Simulation summary

CoSi2(111) (Si/Co/Si trilayer termination) + 3.6 I/nm² (adsorbed on the bare surface), 1.10 nm² supercell; r²SCAN+rVV10 (remark: from a provisional projection); mean iodine–cobalt ICOHP for newly added iodine bonded to 1 cobalt and 1 silicon: -1.17 eV; mean I-Co bond order ICOBI for added I bonded to 1 Co and 1 Si: 0.26; mean ICOHP of the I–Si bonds of added I with 1 Co and 1 Si neighbors: -3.33 eV; ICOBI I–Si bond order averaged over added I with 1 Co and 1 Si neighbors: 0.56